Computed values

bare amorphous HfO2, etch step CF4(g) → CF3 (on 1 O) + F (on 1 Hf) (CF4 breaking its C-F bond), 1.19 nm² cell; transition-state theory on RPBE//r2SCAN+rVV10 (remark: not checked against measurements; one patch of a glass that a learned potential made); log10(rate/s⁻¹) per free site, from the gas at 1 Torr and 25 °C: -30.8; log10(rate/s⁻¹) per free site, from the gas at 1 Torr and 250 °C: -16.6; log10(rate/s⁻¹) per free site, from the gas at 1 Torr and 600 °C: -8.9
Si0.5Ge0.5(100)-(2×1), with one H on each dimer atom, etch step (*Ge)(*Si)Si(OH)2 + H2O(g) → (*Si)Si(OH)3 + *GeH (H2O breaking the Si-Ge back bond; once the site has reacted with 1 H2O), at the Si that starts bonded to O at 1.64, O at 1.65, Si at 2.36 and Ge at 2.40 Å, whose 2.40 Å bond breaks, 1.22 nm² cell; transition-state theory on RPBE//r2SCAN+rVV10 (remark: r2SCAN+rVV10 missed its lab check on barriers; one random arrangement of the alloy); log10(r/s⁻¹) for barrier crossing per vacant site from the gas at 1 Torr and 25 °C: -18.0; log10(r/s⁻¹) for barrier crossing per vacant site from the gas at 1 Torr and 250 °C: -9.6; log10(r/s⁻¹) for barrier crossing per vacant site from the gas at 1 Torr and 600 °C: -5.1; log10(k/s⁻¹) for barrier crossing from the adsorbed state at 25 °C: -10.1
Si₃N₄ (amorphous, surface F: 4.3 nm⁻², surface NH: 4.3 nm⁻²), etch step (*N)2SiF2 + COF2(g) → (*N)SiF3 + *N(COF) (COF2 breaking the Si-N back bond; once the site has reacted with 1 HF), at the Si that starts bonded to F at 1.58, F at 1.58, N at 1.72 and N at 1.74 Å, whose 1.72 Å bond breaks, 1.16 nm² cell; transition-state theory on rev-vdW-DF2//r2SCAN+rVV10 (remark: r2SCAN+rVV10 missed its lab check on barriers; its edge-sharing tetrahedra may be unusually reactive; one patch of a glass that a learned potential made; one site of one small amorphous model; the surface is metastable, as it has a lower form); log10(r/s⁻¹) for barrier crossing per vacant site from the gas at 1 Torr and 25 °C: -8.7; log10(r/s⁻¹) for barrier crossing per vacant site from the gas at 1 Torr and 250 °C: -5.0; log10(r/s⁻¹) for barrier crossing per vacant site from the gas at 1 Torr and 600 °C: -2.8; log10(k/s⁻¹) for barrier crossing from the adsorbed state at 25 °C: -3.5; log10(k/s⁻¹) for barrier crossing from the adsorbed state at 250 °C: 2.5; log10(k/s⁻¹) for barrier crossing from the adsorbed state at 600 °C: 5.7
hydroxylated α-quartz SiO₂(0001) with 9.7 geminal silanols per nm², etch step (*O)2SiF2 + HF(g) → (*O)SiF3 + *OH (HF breaking the Si-O back bond), 1.44 nm² cell; transition-state theory on ωB97M-V//r2SCAN+rVV10 with a CCSD(T) cluster correction (remark: r2SCAN+rVV10 missed its lab check on barriers; a higher saddle may lie on the way); log10(rate/s⁻¹) per free site, from the gas at 1 Torr and 25 °C: -15.4; log10(rate/s⁻¹) per free site, from the gas at 1 Torr and 250 °C: -7.8; log10(rate/s⁻¹) per free site, from the gas at 1 Torr and 600 °C: -3.7; log10(k/s⁻¹) from the adsorbed state at 25 °C: -15.4; log10(k/s⁻¹) from the adsorbed state at 250 °C: -3.6; log10(k/s⁻¹) from the adsorbed state at 600 °C: 2.7
HfF4(100) with one added HfF4 unit, ligand transfer F* + AlCl(CH3)2 → CH3* + AlFCl(CH3), which hands CH3 to the added Hf atom (originally bonded to 6 F), 1.52 nm² cell; transition-state theory on RPBE//r2SCAN+rVV10 (remark: r2SCAN+rVV10 missed its lab check on barriers; a higher saddle may lie on the way; the barrier may be largely the molecule's release from another site; the products lie above the transition state); log10(rate/s⁻¹) per free site, from the gas at 1 Torr and 250 °C: -8.8; log10(rate/s⁻¹) per free site, from the gas at 1 Torr and 350 °C: -7.7
otherwise H-terminated Si(001)-(2×1) with rebonded SB steps, reaction SiH3CH3(g) → SiH2CH3* + H* (dissociative adsorption) at the two atoms of the upper terrace's last dimer (bare Si and bare Si), 4.73 nm² cell; transition-state theory on r2SCAN+rVV10 (remark: this method missed its lab check on barriers); log10(rate/s⁻¹) per free site from the gas at 1 Torr, 400 °C: 2.3; log10(rate/s⁻¹) per free site from the gas at 1 Torr, 600 °C: 2.2; log10(rate/s⁻¹) per free site from the gas at 1 Torr, 800 °C: 2.2; log10(rate/s⁻¹) per free site from the gas at 1 Torr, 1000 °C: 2.2; log10(k/s⁻¹) from the adsorbed state at 400 °C: 10.7; log10(k/s⁻¹) from the adsorbed state at 600 °C: 11.0
(2×1) phase of H-covered Ge(001), reaction SiH2Cl2(g) + H* → SiH2Cl* + HCl(g) (exchange with a surface group; the two bonds swap partners) at a surface Ge atom, 2.56 nm² cell; transition-state theory on RPBE//r2SCAN+rVV10 (remark: not checked against measurements); log10(rate/s⁻¹) per free site from the gas at 1 Torr, 300 °C: -16.5; log10(rate/s⁻¹) per free site from the gas at 1 Torr, 400 °C: -13.6; log10(rate/s⁻¹) per free site from the gas at 1 Torr, 500 °C: -11.5
Si(001)-(2×1) with all other surface sites capped by H, reaction Si2H6(g) → SiH3* + SiH3* (dissociative adsorption; SiH3 goes to the Si atom and SiH3 to the C atom) at the two atoms of one dimer (bare Si and bare C), 2.36 nm² cell; transition-state theory on ωB97M-V//r2SCAN+rVV10 (remark: r2SCAN+rVV10 missed its lab check on barriers); log10(rate/s⁻¹) per free site from the gas at 1 Torr, 400 °C: 1.5; log10(rate/s⁻¹) per free site from the gas at 1 Torr, 600 °C: 1.6; log10(rate/s⁻¹) per free site from the gas at 1 Torr, 800 °C: 1.7; log10(rate/s⁻¹) per free site from the gas at 1 Torr, 1000 °C: 1.7; log10(k/s⁻¹) from the adsorbed state at 400 °C: 7.7; log10(k/s⁻¹) from the adsorbed state at 600 °C: 8.6
clean Cu(111), reaction EtSH → SEt* + H* (dissociative adsorption), 0.88 nm² cell; transition-state theory on RPBE//r2SCAN+rVV10 (remark: r2SCAN+rVV10 missed its lab check on barriers); log10(rate/s⁻¹) per free site from the gas at 1 Torr, 300 °C: -3.5; log10(rate/s⁻¹) per free site from the gas at 1 Torr, 400 °C: -2.7
bare GaAs(001)-c(4×4) (β structure), reaction AsH3(g) → AsH2* + H* (dissociative adsorption) at the two atoms of one dimer (bare As and bare As), the dimer is the middle one of its block, 1.28 nm² cell; transition-state theory on HSE06-D3(BJ)//r2SCAN+rVV10 (remark: r2SCAN+rVV10 missed its lab check on barriers); log10(rate/s⁻¹) per free site from the gas at 1 Torr, 400 °C: -7.0; log10(rate/s⁻¹) per free site from the gas at 1 Torr, 550 °C: -5.1; log10(rate/s⁻¹) per free site from the gas at 1 Torr, 700 °C: -3.7; log10(k/s⁻¹) from the adsorbed state at 400 °C: -0.4; log10(k/s⁻¹) from the adsorbed state at 550 °C: 1.9; log10(k/s⁻¹) from the adsorbed state at 700 °C: 3.5
bare TiO₂ anatase (101), etch step *TiF2 + HF(g) → *TiF2-F + H (on 1 O) (HF splitting its H-F bond; once the site has reacted with 2 HF), 1.16 nm² cell; transition-state theory on ωB97M-V//r2SCAN+rVV10 (remark: not checked against measurements; a lower path may exist); log10(rate/s⁻¹) per free site, from the gas at 1 Torr and 250 °C: 3.3; log10(rate/s⁻¹) per free site, from the gas at 1 Torr and 600 °C: 3.0; log10(k/s⁻¹) from the adsorbed state at 25 °C: 3.6; log10(k/s⁻¹) from the adsorbed state at 250 °C: 7.4; log10(k/s⁻¹) from the adsorbed state at 600 °C: 9.4
clean Ge(001)-2×1, reaction Si2H6(g) → Si2H5* + H* (dissociative adsorption; Si2H5 goes to the Sn atom and H to the Ge atom) at neighbouring atoms of two dimers in one row (bare Ge and bare Sn), 2.56 nm² cell; transition-state theory on r2SCAN+rVV10 (remark: this method missed its lab check on barriers); log10(rate/s⁻¹) per free site from the gas at 1 Torr, 300 °C: 0.3; log10(rate/s⁻¹) per free site from the gas at 1 Torr, 400 °C: 0.5; log10(rate/s⁻¹) per free site from the gas at 1 Torr, 500 °C: 0.6; log10(k/s⁻¹) from the adsorbed state at 300 °C: 7.0; log10(k/s⁻¹) from the adsorbed state at 400 °C: 7.7; log10(k/s⁻¹) from the adsorbed state at 500 °C: 8.3
otherwise H-passivated GaN(0001) slab in which one Al replaces the nearest like top-layer atom not bonded to the reactive site, reaction NH3(g) + CH3* → NH2* + CH4(g) (exchange with a surface group; the molecule's H atom bonds to the surface group's C atom, and the rest of the molecule stays on the surface) at a surface Ga atom, H on three top atoms in four, a neighbouring Ga bears H, 1.05 nm² cell; transition-state theory on rev-vdW-DF2//r2SCAN+rVV10 (remark: not checked against measurements); log10(rate/s⁻¹) per free site from the gas at 1 Torr, 700 °C: 3.5; log10(rate/s⁻¹) per free site from the gas at 1 Torr, 900 °C: 3.3; log10(rate/s⁻¹) per free site from the gas at 1 Torr, 1100 °C: 3.1; log10(k/s⁻¹) from the adsorbed state at 700 °C: 6.0; log10(k/s⁻¹) from the adsorbed state at 900 °C: 7.2; log10(k/s⁻¹) from the adsorbed state at 1100 °C: 8.1
fluorinated α-Al2O3(0001), with 10.2 F per nm², ligand transfer F* + SiHCl(CH3)2 → Cl* + SiHF(CH3)2, which hands Cl to a top Al atom (originally bonded to 2 O and 2 F), 1.37 nm² cell; transition-state theory on r2SCAN+rVV10 (remark: this method missed its lab check on barriers; the starting site has a lower form); log10(rate/s⁻¹) per free site, from the gas at 1 Torr and 150 °C: 2.8; log10(rate/s⁻¹) per free site, from the gas at 1 Torr and 250 °C: 2.4; log10(rate/s⁻¹) per free site, from the gas at 1 Torr and 350 °C: 2.1; log10(k/s⁻¹) from the adsorbed state at 150 °C: 6.5; log10(k/s⁻¹) from the adsorbed state at 250 °C: 7.7; log10(k/s⁻¹) from the adsorbed state at 350 °C: 8.4